First-principles data

formula & symmetry & functional & result \\
\hline
CsK$_{2}$O$_{8}$ScV$_{2}$ & No. 164 & r²SCAN+rVV10 & bulk modulus 64 GPa \\
BeSiO3 & P42/ncm & HSE06 & formation energy -2.7 eV/atom \\